Calculated properties

an isolated pair of neutral Ar and Sn atoms, lowest electronic state found, positive if the Sn end is positive by scalar-relativistic r2SCAN → electric dipole moment μ(r = 0.25 Å) 2.64 D, electric dipole moment μ(r = 0.3 Å) 2.96 D, electric dipole moment μ(r = 0.35 Å) -3.88 D, electric dipole moment μ(r = 0.4 Å) -4.21 D, electric dipole moment μ(r = 0.45 Å) -3.27 D, electric dipole moment μ(r = 0.5 Å) -3.61 D
gaseous [InH]2 by PBE0-D3(BJ) → μ 0.00 D, HOMO level -5.40 eV, calculated E_gap (HOMO-LUMO) 3.10 eV, ZPE 25.4 kJ mol⁻¹, S°_298 292 J/(mol K), calculated harmonic wavenumber of the strongest IR absorption band 1011 cm-1
gaseous CO(OH)2, name: carbonic acid by ωB97M-V without VV10//ωB97X-D3(BJ) → dipole moment μ 0.29 D, isotropic static electronic polarizability 3.90 Å3
free pair of neutral scandium and technetium atoms, lowest electronic state found, positive if the Tc end is positive by scalar-relativistic r2SCAN → electric dipole moment μ(r = 1.2 Å) 0.41 D, electric dipole moment μ(r = 1.3 Å) -0.32 D, electric dipole moment μ(r = 1.4 Å) -1.01 D, electric dipole moment μ(r = 1.5 Å) -1.62 D, electric dipole moment μ(r = 1.6 Å) -2.86 D, electric dipole moment μ(r = 1.8 Å) -2.51 D